formula & space group & method & result \\
\hline
tetragonal Pr$_{2}$O$_{2}$Te(103) covered by fcc Al(110) & - & r2SCAN+rVV10 & smallest cross-interface atomic separation 1.83 Å; interface dipole potential step ΔV 1.26 eV \\
La$_{2}$AlSb$_{4}$ & #115 & r2SCAN+rVV10 & relative mass increase Δm/m$_{0}$ for the first Mg uptake step 2.0 % \\